DFT results

Q: What does ωB97M(2)//ωB97M-V give for the gas-phase reaction SnCl2 + H2O → SnCl(OH) + HCl (remark: not checked against measurements; the saddle lies below the separated products; the barrier from the reactants' complex may be much higher)?
A: The activation enthalpy at 298 K (one step, from separated reactants) is 23.5 kJ/mol.

Q: What does ωB97M-V//ωB97X-D3(BJ) give for the gas-phase oxidative addition CoCp(CO) + CH3CH2I → Co(C2H5)CpI(CO) (remark: this method missed its lab check on activation energies; spin-contaminated; backside and radical paths weren't searched)?
A: The activation enthalpy at 298 K (from separated reactants, singlet path) is 86.4 kJ/mol.

Task: estimate the r2SCAN-D4//ωB97X-D3(BJ) (ωB97X-V for some structures) result for the gas-phase reaction MoOCl4 + HOSiH2OSiH2OH → Mo(OSiH2OSiH2OH)(OH)Cl4 (second reactant: a molecular model of a pair of neighbouring silanols; surface modeled: silica) (remark: not checked against measurements; a proton relay through the neighboring OH wasn't searched, and can be far lower).
Answer: activation enthalpy at 298 K (from separated reactants, singlet path) 64.2 kJ/mol

Q: What does ωB97M(2)//PBE0-D3(BJ) give for the gas-phase reaction ZrCl4 + NH3 → ZrCl3(NH2) + HCl (remark: not checked against measurements; the saddle lies below the separated products; the barrier from the reactants' complex may be much higher)?
A: The activation enthalpy at 298 K (one step, from separated reactants) is 74.3 kJ/mol.

Q: What does r2SCAN-D4//ωB97M-V give for the gas-phase reaction In(NMe2)3 + H2S → In(NMe2)2(SH) + HNMe2 (remark: not checked against measurements; the reactants first form a complex; the barrier from the reactants' complex may be much higher)?
A: The activation enthalpy at 298 K (one step, from separated reactants) is -47.5 kJ/mol.

Task: estimate the CCSD(T)//ωB97M-V result for the gas-phase reaction PH2(CF3) → PH + CHF3 (remark: not checked against measurements; the products need a change of spin).
Answer: activation enthalpy at 298 K (one step) 303.6 kJ/mol

Task: estimate the r2SCAN-D4//ωB97X-D3(BJ) result for the gas-phase ligand exchange MoH2Cp2 + BCl3 → MoHCp2Cl + BHCl2 (remark: not checked against measurements).
Answer: activation enthalpy at 298 K (from separated reactants, singlet path) 36.8 kJ/mol

Q: What does r2SCAN-D4//ωB97X-D3(BJ) give for the gas-phase conversion of MoF6 to MoClF5 via protonolysis by HCl with release of HF (remark: the same calculation in ωB97M-V missed its lab check on activation energies; part of the path wasn't followed, so the barrier may be higher)?
A: The activation enthalpy at 298 K (from separated reactants, singlet path) is 75.3 kJ/mol.